We ran HSE06 on a (010)-oriented ordered W0.5Mo0.5Ge2 surface (space group Cmmm) (4.1 Å thin film) and found that its theoretical energy band gap is 0.0 eV.